DFT results

crystal	symmetry	system	functional	remark	result
CoSb2O3Br2	P-1	atomically thin sheet, 2 layers thick	HISS	not the ground state	calculated E_gap 3.90 eV
Y5IrZn4	P4/mmm	(110) surface, t_film = 9.9 Å	HSE12	-	DOS near EF (about ±0.2 eV) 0.555 states/eV per atom
Ca2Pd	P31m	Ni substituting for Pd (site 2 of 2), 1 in 9	r2SCAN	-	ΔE_sub 1.73 eV
NaO	Cmce	-	PBEsol	-	calculated E_gap 2.43 eV
CoSeBr	C2/m	atomically thin sheet, 1-layer	rVV10	-	formation energy per atom -0.38 eV atom⁻¹
Cu2HfAs2	P-3m1	-	PBEsol	-	DOS near EF (about ±0.4 eV) 0.209 states/eV per atom
Mn2Pd9Ag	P4/mmm	-	PBEsol+DMFT	-	maximum PM-phase persistent d-shell moment 4.112 Bohr magnetons; maximum instantaneous local moment of a d shell 4.189 Bohr magnetons
Ca6AuSb2	P-62m	(10-10) surface, 7.1 Å film	PET-OMat-S (machine-learned potential)	-	surface formation energy 0.47 J m-2